Calculated properties

crystal	symmetry	functional	result
Lu4O4H3F	Pm	hybrid DFT (HSE06)	max. Γ phonon freq. (computed cell) 1125 cm^-1; mixing energy relative to LuOH and LuOF in the R-3m structure 8.067 meV/atom
TaTiCo	Ima2	EAM (force field)	max. Γ phonon freq. (computed cell) 328.6 cm^-1; mixing energy relative to Ta2Co and Ti2Co in the I4/mcm structure 78.41 meV/atom